DFT results

* α-alumina, Cl-on-O substitution adjacent to a N-on-O substitution, charge +1, spin 1/2, about C1 symmetry, nucleus: O with 4 Al at 1.87 to 1.97 Å, 2.81 Å from the atom with the most spin: HSE integrated p spin density inside the atomic PAW sphere 0.012 electrons